Simulation summary

[optB88-vdW] LuPtSn (P31m), neutral Pt-on-Sn antisite, 27-atom cell: density of electronic states g(E) within roughly 0.4 eV on either side of the Fermi level = 0.468 states/eV per atom
[r²SCAN] BiCoO3 (Pnma), neutral Bi-on-Co antisite, 40-atom cell: density of electronic states g(E) within roughly 0.4 eV on either side of the Fermi level = 0.201 states/eV per atom, degree of spin polarisation around E_F = -42.06 %, cell spin magnetic moment = 7.999 μ_B, largest on-site spin moment = 2.634 μ_B
[r²SCAN] 211 MAX phase Nb2AlC, O on the C site (OC), 1 in 8: density of electronic states g(E) within roughly 0.4 eV on either side of the Fermi level = 0.361 states/eV per atom
[optPBE-vdW] delta-Pd2Al3, Ga on the Pd site (GaPd), 1 in 12: density of electronic states g(E) within roughly 0.4 eV on either side of the Fermi level = 0.229 states/eV per atom
[r²SCAN+rVV10] Ir2PtNiAl4 (P4mm), neutral Al vacancy (next to 6 Al, 4 Ir and 4 Pt), 32-atom cell: density of electronic states g(E) within roughly 0.4 eV on either side of the Fermi level = 0.316 states/eV per atom
[r²SCAN] MnNb2S6, neutral S-site vacancy (VS) (site 1 of 3) in a sheet, 27-atom cell (remark: not the ground state): density of electronic states g(E) within roughly 0.4 eV on either side of the Fermi level = 0.261 states/eV per atom, degree of spin polarisation around E_F = -2.95 %, cell spin magnetic moment = 8.995 μ_B, largest on-site spin moment = 3.521 μ_B
[r²SCAN+D3(BJ)] TaMoS3Te (Pm), As substituting for S (site 1 of 6), 1 in 12: density of electronic states g(E) within roughly 0.4 eV on either side of the Fermi level = 0.464 states/eV per atom
[GGA-PBEsol] IrAgCu6 (#123), neutral Ag-site vacancy (VAg), 32-atom cell: density of electronic states g(E) within roughly 0.4 eV on either side of the Fermi level = 0.661 states/eV per atom